Simulation summary

We ran DFT (r2SCAN) on neutral interstitial Xe in SrAg<sub>2</sub>Al<sub>3</sub> (P6/mmm) (supercell of 36 atoms) and found that its largest displacement magnitude among host-lattice atoms is 0.696 Å.
We ran hybrid DFT (HSE06) on the TiVC (100) surface (I-4m2) (6.2 Å thick film) and found that its density of states within about 0.2 eV of the Fermi energy is 0.383 states/eV per atom.
We ran BEEF-vdW on ScNi<sub>2</sub>Ge<sub>2</sub> (I4/mmm) and found that its calculated energy band gap is 0.00 eV.
We ran DFT (r2SCAN) on a Li dopant on an Ag site in Co<sub>2</sub>AgCu<sub>2</sub> (R-3m) (site fraction 1/7) and found that its density of states within about 0.4 eV of the Fermi energy is 0.529 states/eV per atom, its spin polarisation near the Fermi level is -50.71 %, its net spin magnetization integrated over the cell is 25.21 μB and its largest single-site spin moment (m<sub>max</sub>) is 1.929 μB.
We ran BEEF-vdW on a (100)-cut slab of SrPd<sub>2</sub>P<sub>4</sub> (~10 Å thick, indexed on the ordered crystal's axes, outermost P replaced by As) and found that its density of states within about 0.2 eV of the Fermi energy is 0.169 states/eV per atom.
We ran DFT (PBEsol) on an ultrathin sheet of NbMo<sub>4</sub>SSe<sub>9</sub> (remark: doubtful) and found that its workfunction is 5.49 eV.
We ran BEEF-vdW on Ba<sub>4</sub>ZrTa<sub>3</sub>O<sub>12</sub> (R-3m) (remark: doubtful: it includes the strain energy of another functional's geometry) and found that its formation energy from the elements is -2.98 eV atom⁻¹.
We ran SevenNet-l3i5 (machine-learned potential) on a neutral Fe vacancy defect in Zr<sub>4</sub>FeCu<sub>3</sub> (P4/mmm) (supercell size: 32 atoms, reference: pure elements) and found that its formation enthalpy is 1.46 eV.
We ran DFT (r2SCAN) on Ta5Rh4Pd (P4/mmm) and found that its mean atomic volume is 15.7 Å3/atom.
We ran DFT (PBEsol) on a Pb dopant on a vanadium site in shcherbinaite (V<sub>2</sub>O<sub>5</sub>) (site fraction 1/8) and found that its ΔE<sub>sub</sub> is 7.87 eV.
We ran hybrid DFT (HSE06) on a neutral Ag vacancy defect in Ag<sub>2</sub>InNiF<sub>8</sub> (P2/m) (supercell size: 24 atoms, reference: pure elements) (remark: doubtful: it includes the strain energy of another functional's geometry) and found that its formation enthalpy is 2.32 eV.
We ran DFT (PBEsol) on a Cs dopant on a Ba site in BaCu<sub>2</sub>O<sub>2</sub> (I4<sub>1</sub>/amd) (site fraction 1/6) (remark: doubtful: it relaxed to a cell whose proportions differ from the given one's by over 8%) and found that its ΔE<sub>sub</sub> is 2.88 eV.
We ran HSEsol on an ultrathin sheet of MgPSe<sub>3</sub> (R-3) (1-layer) and found that its ionization energy is 6.61 eV.
When a Se dopant on a Nb site in ferroelectric LiNbO<sub>3</sub> (R3c) (site fraction 1/8) is calculated with DFT (PBEsol), the ΔE<sub>sub</sub> is 8.16 eV.
We ran MACE-MPA-0 (machine-learned potential) on K<sub>2</sub>HgSeTe (P2<sub>1</sub>/m) and found that its Hill shear modulus is 6.65 GPa, its VRH Young's modulus is 17.13 GPa, its Poisson's ratio (Voigt–Reuss–Hill average) is 0.288, its speed of sound (longitudinal, polycrystalline) is 2.331 km s⁻¹, its aggregate shear-wave velocity V<sub>S</sub> is 1.272 km s⁻¹ and its Debye temperature Θ<sub>D</sub> from the average sound velocity is 124.3 K.
When Ba<sub>2</sub>Pt<sub>4</sub>InSn (P-3m1) is calculated with DFT (r2SCAN), the unit-cell parameter a is 4.624 Å and the c lattice constant is 11.20 Å.
When ZrSnS<sub>4</sub> (P2<sub>1</sub>/m) is calculated with TASK, the direction-averaged hole mass m<sub>h</sub> (harmonic mean) is 1.095 mₑ.
When Au6Ag2Zn3 (C2/m) is calculated with r²SCAN-L, the density of states within about 0.4 eV of the Fermi energy is 0.253 states/eV per atom.
We ran optB86b-vdW on a neutral Sb vacancy defect (site 2 of 3) in Sb<sub>3</sub>Te<sub>2</sub>S (P-3m1) (supercell of 48 atoms) and found that its calculated ε(lowest unoccupied) − ε(highest occupied) is 0.000 eV.
When Fe<sub>3</sub>Pt<sub>4</sub>Ni<sub>2</sub> (C2/m) is calculated with SevenNet-0 (machine-learned potential), the mean atomic volume is 13.3 Å3/atom.
When a (11-20)-cut slab of AgZnGa (~9 Å thick, outermost Ag replaced by Cu) is calculated with DFT (PBEsol) (remark: doubtful), the density of states within about 0.2 eV of the Fermi energy is 0.297 states/eV per atom.
When Ti<sub>2</sub>Cr<sub>2</sub>AlC<sub>3</sub> MAX phase is calculated with DFT (PBEsol), the B<sub>0</sub> is 178 GPa.
When the (101) surface of Hf5MoRu4 (P4/mmm) (12.6 Å film) is calculated with r²SCAN+SOC (remark: doubtful: it includes the strain energy of another functional's geometry), the E<sub>surf</sub> is 2.93 J m-2.
When the Ca<sub>2</sub>AlGeAs (010) surface (P2<sub>1</sub>/m) (4.2 Å thick film) is calculated with EV93, the E<sub>vac</sub> − E<sub>CBM</sub> is 2.69 eV.
We ran hybrid DFT (HSE06) on a Nb dopant on a Hf site (site 1 of 2) in ordered HfGe<sub>0.5</sub>Si<sub>0.5</sub>O<sub>4</sub> (Cmm2) (site fraction 1/8) and found that its calculated ε(lowest unoccupied) − ε(highest occupied) is 2.434 eV, its net spin magnetization integrated over the cell is 1 μB and its largest single-site spin moment (m<sub>max</sub>) is 0.443 μB.
When Ba<sub>2</sub>AlSiP (P2<sub>1</sub>/m) is calculated with DFT (r2SCAN), the formation energy from the elements is -0.77 eV atom⁻¹.
When the TaAuAl (100) surface (P4/nmm) (8.5 Å thick film) is calculated with HSE12s, the workfunction is 3.98 eV.
When the V<sub>7</sub>W<sub>2</sub>Mo<sub>2</sub> (001) surface (C2/m) (17.1 Å thick film) is calculated with DFT (r2SCAN), the density of states within about 0.2 eV of the Fermi energy is 0.934 states/eV per atom.
When the LaAg<sub>2</sub>Al<sub>2</sub> (100) surface (P4/nmm) (8.8 Å thick film) is calculated with DFT (r2SCAN), the E<sub>surf</sub> is 1.16 J m-2.
We ran DFT (r2SCAN) on Si substituting for Al (7-fold site) in LaAl3Ge2 (P63/mmc) (1 in 18) and found that its unit-cell parameter a is 4.566 Å, its c lattice constant is 13.31 Å, its average distance from the impurity site to the 7 nearest atoms is 2.741 Å and its relative change in mean atomic volume is -0.247 %.
When Nb substituting for Ge in chalcopyrite CdGeP2 (I-42d) (1 in 8) is calculated with BEEF-vdW, the net spin magnetization integrated over the cell is 1 μB and the largest single-site spin moment (m<sub>max</sub>) is 0.577 μB.
When the ordered Mg<sub>0.5</sub>Zn<sub>0.5</sub>Ag (110) surface (Fm-3m) (9.0 Å thick film) is calculated with vdW-DF3-opt2 (remark: doubtful: it includes the strain energy of another functional's geometry), the E<sub>surf</sub> is 1.01 J m-2.